{"formula": "La₅YP₂S₄", "sg": "P1", "xc": "r2SCAN", "mean distance from La to its 6 nearest neighbours [Å]": 2.962}